First-principles data

When monoclinic (P21/c) Hf0.5Zr0.5O2 (clamped to the polar phase's (001) plane at +2% biaxial strain, in its own lowest orientation, one quasi-random Hf16Zr16O64 cell) is calculated with DFT-LDA (remark: not checked against measurements), the energy relative to the polar Pca21 film is -76.8 meV per formula unit.

We ran transition-state theory on optB88-vdW//r²SCAN+rVV10 on the reaction Ru(tmm)(CO)3 → Ru(tmm)(CO)2* + CO (Ru(tmm)(CO)3 = tricarbonyl(trimethylenemethane)ruthenium) at a full inhibitor layer of butylphosphonic acid (bound by BuPO3H2 + OH* → PC4H10O3* + H2O; 4.5 per nm²), less one molecule per cell, on hydroxylated m-ZrO2(-111) surface (4.5 bridging OH/nm²) (1.33 nm² cell, gas at 10 Pa) (remark: not checked against measurements; a surface atom is drawn up, over an unknown barrier; from a constrained structure, not a true saddle; the final products' energy is unknown; the reference layer relaxed to a lower form; with estimated vibrations) and found that its log10 of the net rate per site in s⁻¹, ignoring competing reactions (150 °C) is -66.8, its log10 of the net rate per site in s⁻¹, ignoring competing reactions (250 °C) is -54.2 and its log10 of the net rate per site in s⁻¹, ignoring competing reactions (350 °C) is -45.6.

When one H2O molecule in organosilicate glass (SiCOH) with one methyl group to three Si (modelled as Si30C10O55H30) is calculated with transition-state theory on PBE0-D3(BJ) on r²SCAN+rVV10 geometries (remark: not checked against measurements; the glass is a bond-switching model; uncertain by an order of magnitude or more; a real film may be far more permeable; in some cells one of the path's saddles is unconfirmed, so the barrier may be too low, or a lower path may be missing), the log10 of the permeability in mol/(m s Pa) (dilute gas, 200 °C, median over 5 cells) is -16.3 and the log10 of the permeability in mol/(m s Pa) (dilute gas, 400 °C, median over 5 cells) is -15.7.

When a Zn atom (bonded to 5 O at 1.97 to 2.28 Å) in InGaZnO4 (amorphous, quench rate = 270 K/ps) (defect-free, quenched sample 7) is calculated with HSE06 on r²SCAN geometries (remark: such values missed their lab check; a learned potential made the glass), the quadrupole coupling C_Q of ⁶⁷Zn is -15.8 MHz.

When the gas-phase dissociative electron attachment e⁻ + V(O)Me2 → V(O)Me + CH3⁻ is calculated with PBE0-D3(BJ)//ωB97X-D3(BJ) (remark: not checked against measurements), the thermochemical threshold energy at 0 K is 2.51 eV.

We ran transition-state theory on r²SCAN+rVV10 on triethylaluminium adsorbed on a full inhibitor layer of (dimethylamino)trimethylsilane (bound by SiMe3(NMe2) → SiC5H14N* + ½ H2; 2.0 per nm²), less one molecule per cell, on clean W(110) (1.48 nm² cell) (remark: not checked against measurements; with estimated vibrations) and found that its Arrhenius activation energy of molecular desorption (250 °C) is 2.64 eV, its log10 of the prefactor of molecular desorption in s⁻¹ (250 °C) is 20.4, its log10 of the rate constant of molecular desorption in s⁻¹ (150 °C) is -11.1, its log10 of the rate constant of molecular desorption in s⁻¹ (250 °C) is -5.0 and its log10 of the rate constant of molecular desorption in s⁻¹ (350 °C) is -1.0.

When the reaction TaH(Cp)* → TaH* + (Cp)* on Si-terminated TaSi2(10-12) is calculated with rev-vdW-DF2 (remark: this method missed its lab check), the activation barrier from the adsorbed reactant is 2.91 eV.

We ran HSE06 ΔSCF on r²SCAN+rVV10 geometries on a Si atom (in a molecule with no bond to the surface; bonded to N and 3 C) of intact adsorbed SiMe3(NMe2) on OH/H-terminated Si(100)-(2×1) (one of each per dimer, all OH on the same side of the dimer row) (coverage 0.85 per nm²) (remark: its lab check passed, but had no case like this) and found that its core-level Si 2p3/2 binding energy (from the vacuum level of the adsorbate-free surface, calibrated to one measured line) is 105.47 eV and its core-level Si 2p3/2 binding-energy shift (relative to the substrate's own line) is 1.79 eV.

We ran r²SCAN+rVV10 on NH2 on TiN(111) terminated by a complete O layer in the following N positions, with H on one third of the O (coverage 1.08 per nm², intact) (remark: an idealized termination; at best metastable, as a reacted form is lower in r2SCAN+rVV10; a bond of the surface opens) and found that its shortest bond from adsorbate N to surface Ti is 1.89 Å and its largest change in N-H bond length on adsorption is -0.015 Å.

When an isolated pair of neutral Al and Pd atoms (lowest electronic state found, relative to the separate atoms) is calculated with scalar-relativistic ωB97M-V (remark: not checked against measurements), the interaction energy (0.5 Å apart) is 1133.8 eV, the interaction energy (0.6 Å apart) is 645.8 eV, the interaction energy (0.7 Å apart) is 391.0 eV, the interaction energy (0.8 Å apart) is 245.9 eV, the interaction energy (0.9 Å apart) is 156.2 eV and the interaction energy (1 Å apart) is 97.78 eV.

When the point defect Pb_Si in 3C-SiC (neutral, 1e20 defects/cm³, 300 K, relaxation-time approximation) is calculated with PBEsol (partly with r²SCAN force constants) + T-matrix and Boltzmann transport (remark: the same calculation in r2SCAN missed its lab check; from a small supercell, whose images affect the defect strongly), the phonon frequency (below which 50% of the heat is carried) is 7.0 THz and the phonon mean free path (below which 50% of the heat is carried) is 73 nm.

When a parallel bilayer of MoSe2 on WSe2 midway between AbA BcB and AbA CaC stacking (sites lettered from the bottom, anions in capitals, strained to a common lattice, doped by two symmetric gates, carriers at 300 K, atoms held fixed) is calculated with rev-vdW-DF2 with spin-orbit coupling (remark: not checked against measurements), the electronic free energy relative to AbA BcB stacking with 3×10¹³ holes per cm² is 17.42 meV per unit cell, the electronic free energy relative to AbA BcB stacking with 1×10¹³ holes per cm² is 17.38 meV per unit cell, the electronic free energy relative to AbA BcB stacking with 0.3×10¹³ holes per cm² is 17.54 meV per unit cell, the electronic free energy relative to AbA BcB stacking with no carriers is 17.63 meV per unit cell, the electronic free energy relative to AbA BcB stacking with 0.3×10¹³ electrons per cm² is 17.61 meV per unit cell and the electronic free energy relative to AbA BcB stacking with 1×10¹³ electrons per cm² is 17.54 meV per unit cell.

When a Zn atom (neighbours O at 1.84, 1.89 and 1.91 Å; nearest metal Zn at 2.97 Å; 4.65 Å from the defect) at an O vacancy (charge +1; the missing O was bonded to 1 Ga and 3 Zn; nearest metals Zn at 1.8 Å, Ga at 1.8 Å, Zn at 2.4 Å, Zn at 2.7 Å and Zn at 3.3 Å) in amorphous In-Ga-Zn-O (In:Ga:Zn = 1:3:6) is calculated with r2SCAN meta-GGA (remark: not checked against measurements; a learned potential made the glass; the isotropic part lacks core polarization; this form is never the stable one in HSE06), the isotropic ⁶⁷Zn hyperfine coupling is 14.9 MHz, the principal ⁶⁷Zn hyperfine value (smallest in size) is 13.6 MHz, the principal ⁶⁷Zn hyperfine value (middle in size) is 14.8 MHz and the principal ⁶⁷Zn hyperfine value (largest in size) is 16.4 MHz.

When BrF3 on hydroxylated α-Al2O3(0001) with 15.3 bridging OH per nm² (coverage 0.73 per nm², intact) is calculated with HSE06-D3//r²SCAN+rVV10 (remark: not checked against measurements), the adsorption energy (negative if bound) is -1.37 eV.

When V_O–Sn_Hf in baddeleyite-type HfO2 (on the O site with 3 Hf neighbours at a mean 2.08 Å, net spin 0 μB at charge 0 and 1 μB at charge -1) is calculated with HISS (remark: such values missed their lab check), the vertical photoionization energy (electron release from charge -1) is 2.28 eV.

When the gas-phase reaction TeH(OtBu) → TeH(OH) + Me2C=CH2 is calculated with ωB97M-V//PBE0-D3(BJ) (remark: not checked against measurements), the activation enthalpy at 298 K (one step) is 226.1 kJ/mol, the Gibbs energy of activation at 298 K and 1 bar (one step) is 222 kJ/mol, the Gibbs energy of activation at 500 K and 1 bar (one step) is 220 kJ/mol and the Gibbs energy of activation at 700 K and 1 bar (one step) is 217 kJ/mol.

When the reaction C2H5O* + H2 → EtOH + H* at a full inhibitor layer of ethanol (bound by EtOH → C2H5O* + ½ H2; 4.7 per nm²) on clean Cu(111) (1.48 nm² cell) is calculated with r²SCAN+rVV10, the H-O distance at the transition state (a bond that the reaction forms) is 1.33 Å, the H-H distance at the transition state (a bond that the reaction breaks) is 0.95 Å, the O-Cu distance at the transition state (a bond that the reaction breaks, shortest of 3) is 2.05 Å, the O-Cu distance at the transition state (a bond that the reaction breaks, longest of 3) is 2.98 Å, the lower bound on the transition state's imaginary frequency is 802 cm-1 and the zero-point correction to the transition-state energy (relative to the separated reactants) is 0.07 eV.

We ran r2SCAN meta-GGA on N_O–F_O in bixbyite In2O3 (#206) (in its lowest form at each charge) (remark: not checked against measurements) and found that its relaxation volume (charge +1, Fermi level at the valence band top) is 4.6 Å³ and its relaxation volume (charge +1, Fermi level at the conduction band bottom) is 10.0 Å³.

We ran r²SCAN on HSE06 geometries on the point defect V_Sn in rutile SnO2 (#136) (charge -1, spin 1/2, about C1 symmetry, nucleus: O with 1 O at 1.31 Å and 1 Sn at 2.39 Å, part of the defect and with the most spin) (remark: the state is in doubt; in a test radical the isotropic part was over 25% off the all-electron value) and found that its isotropic ¹⁷O hyperfine coupling a is -86.3 MHz and its axial ¹⁷O hyperfine coupling b (A∥ = a + 2b) is -101 MHz.

We ran harmonic transition-state theory on RPBE//rev-vdW-DF2 on the reaction Si2* → 2 Si* on Al-terminated γ-TiAl(110) (remark: the saddle has no imaginary mode on a rigid slab) and found that its log10 of the forward rate constant in s⁻¹ (200 °C) is 7.8, its log10 of the forward rate constant in s⁻¹ (300 °C) is 8.7, its log10 of the forward rate constant in s⁻¹ (400 °C) is 9.4 and its log10 of the backward rate constant in s⁻¹ (300 °C, per site at unit coverages) is 12.0.

We ran r²SCAN+rVV10 on butanal adsorbed on α-cristobalite SiO2(101) with 2.4 OSiMe3 and 2.4 OH per nm² (coverage 0.61 per nm², intact) (remark: not checked against measurements; distant slab atoms move, so it may depend on the cell's size; one of several forms of this termination; at best metastable, as a reacted form is lower in r2SCAN+rVV10) and found that its adsorption energy (negative if bound) is -0.74 eV.

When a Ta atom (bonded to 4 N) of gaseous (tert-butylimido)tris(dimethylamido)tantalum (Ta(NtBu)(NMe2)3) (isolated molecule) is calculated with PBEsol ΔSCF on r²SCAN+rVV10 geometries (remark: its lab check passed, but lacked some of these elements; its calibration, in a metal, may not carry over; less sure for a transition metal in a compound), the core-level Ta 4f7/2 binding energy (from the vacuum level, calibrated to one measured line) is 28.61 eV.

When the Σ3 (112) symmetric tilt grain boundary about the [1-10] axis in CsCl-type RuAl, with Cu substituting for Ru (1.15 solute atoms per nm²) is calculated with DFT (PBEsol) (remark: not checked against measurements), the segregation energy from the same sort of site in bulk RuAl (negative if bound) (most stable site) is -0.15 eV.

When the gas-phase reaction Si(NHiPr)(OMe)3 → Si(OMe)3 + NHiPr is calculated with PBE0-D3(BJ) (remark: not checked against measurements), the bond dissociation enthalpy at 298 K is 438.8 kJ/mol and the reaction entropy at 298 K and 1 bar is 200 J/(mol K).